We ran PET-OMat-S (machine-learned potential) on monoclinic HfZr3Nb2C3N3 (Pm, #6) and found that its Hill shear modulus is 148.6 GPa, its aggregate Young's modulus Y (VRH) is 371.8 GPa, its highest zone-center phonon frequency of the computed cell is 619.6 cm⁻¹ and its mixing energy relative to Hf4Nb2C3N3 and Zr4Nb2C3N3 in the Pm structure is 1.156 meV atom⁻¹.
We ran DFT (PBE) on the (10-10) surface of TaMoN2 (P-3m1) (7.4 Å film) and found that its E_vac − E_F is 4.42 eV.
We ran TPSS on a beta-InGaO3(001) slab (11.8 Å thin film) and found that its CBM depth below vacuum is 5.78 eV.
When a monoclinic MnFeGaAs(001) slab (P21, #4) (4.7 Å thin film) is calculated with SevenNet-0 (machine-learned potential), the specific surface energy is 0.76 J/m^2.
When the In_{Cd} defect in tetragonal cadmium telluride (CdTe) (I-4m2, #119) ((001)-oriented, in-plane biaxial strain of +0.75%, 1 of 16 sites doped) is calculated with DFT (PBEsol) (remark: doubtful), the total spin moment m_s of the cell is 0.500 Bohr magnetons and the largest on-site spin moment is 0.093 Bohr magnetons.
We ran DFT-LDA on monoclinic Na3Cl2Br (C2/m, #12) and found that its average volume per atom is 21.9 Å3/atom.
We ran DFT (PBEsol) on rhombohedral thallium metavanadate (TlVO3) (R-3, #148) and found that its orientationally averaged electronic relative permittivity ε_r,∞ is 4.210.
We ran PBE+D3(BJ) on monoclinic ordered ZnIn0.5Ga0.5AlO4 (C2/m, #12) (remark: doubtful: it includes the strain energy of another functional's geometry) and found that its mixing energy relative to ZnInAlO4 and ZnGaAlO4 in the Imma structure is 6.179 meV atom⁻¹.
When MgZn2Si3N6 (P31m) is calculated with PET-OMAD-S (machine-learned potential), the Hill shear modulus is 91.23 GPa, the aggregate Young's modulus Y (VRH) is 232.7 GPa, the highest zone-center phonon frequency of the computed cell is 1012 cm⁻¹ and the mixing energy relative to ZnSiN2 and MgSiN2 in the P3m1 structure is -8.627 meV atom⁻¹.
We ran DFT (PBE) on the (11-20) surface of InGaP2 (P3m1) (8.1 Å film) and found that its specific surface energy is 0.51 J/m^2.
We ran DFT-LDA on a (100) film of Lu2Pd2In (about 8 Å thick (on the ordered crystal's own axes), with La for the outermost Lu) and found that its E_vac − E_F is 2.87 eV.
We ran MACE-MPA-0 (machine-learned potential) on half-Heusler TiPtGe and found that its average volume per atom is 18.0 Å3/atom.
When the Va_{As}^{0} defect (site 2 of 4) in monoclinic ordered In0.6Al0.4As0.8Sb0.2 (Cm, #8) (periodic cell with 30 atoms) is calculated with DFT (PBEsol), the mean radial displacement of the defect's first coordination shell (positive outward) is -0.432 Å and the maximum host-atom displacement is 0.640 Å.
When KSn2SiP3 (Pmc21) is calculated with PET-OMAD-S (machine-learned potential), the transverse wave speed c_T in a polycrystalline solid is 1.948 km/s and the Debye temperature (elastic) is 218.2 K.
When the Ni_{Fe} defect in tetragonal LaFeSi (P4/nmm, #129) (1 of 8 replaced) is calculated with DFT (PBE), the density of states within about 0.4 eV of the Fermi energy is 0.793 states/eV per atom.
When a two-dimensional (2D) nanosheet of ordered Al0.75Ga0.25Te0.5Se0.25S0.25 is calculated with DFT (PBE) (remark: doubtful: it includes the strain energy of another functional's geometry), the mixing energy relative to isostructural Ga4Te2SeS and Al4Te2SeS sheets is -8.271 meV atom⁻¹.
We ran r2SCAN+rVV10 on a two-dimensional (2D) nanosheet of monoclinic NbHfSe2Te2 (P2/m, #10) (2-layer-thick film) and found that its calculated band gap is 0.00 eV.
We ran DFT (PBE) on an alpha-quartz silica(0001) slab (7.3 Å thin film) (remark: doubtful: it includes the strain energy of another functional's geometry) and found that its specific surface energy is 2.29 J/m^2. In the lab, SiO2 (quartz, P3121) shows a mean surface energy of 0.78 J/m² (powder).
When a triclinic Li9Al4(110) slab (P-1, #2) (4.3 Å thin film) is calculated with DFT (PBE), the mean nearest-neighbor separation is 2.733 Å, the film thickness t from the outermost nuclear positions is 4.257 Å and the minimum nearest-neighbour distance is 2.614 Å.
When the Va_{O}^{0} defect (site 1 of 6) in orthorhombic Ba2SrTi3O9 (Amm2, #38) (30-atom supercell, referenced to the pure elements) is calculated with SevenNet-0 (machine-learned potential), the formation enthalpy is 4.81 eV.
We ran DFT (PBEsol) on the F_{S} defect (site 2 of 3) in trigonal ordered MoS1.5Se0.5 (P3m1, #156) (1 of 12 replaced) (remark: doubtful: it includes the strain energy of another functional's geometry) and found that its ΔE_sub is -0.16 eV.
We ran LDA (VWN) on the Mg_{Pt}^{0} defect in rhombohedral LiMg2Pt (R-3m, #166) (+2% biaxial strain in the (111) plane, 32-atom supercell) and found that its density of states within about 0.4 eV of the Fermi energy is 0.365 states/eV per atom.
We ran MACE-MPA-0 (machine-learned potential) on hexagonal ordered Ta0.5Nb0.5C (P-6m2, #187) and found that its E_f is -0.48 eV atom⁻¹.
When α-tin monoxide (P4/nmm, #129) is calculated with PBE+D3(BJ), the lattice parameter along the a axis is 3.843 Å and the unit-cell parameter c is 4.741 Å. When it is measured, a = 3.796 Å (litharge type (B10)).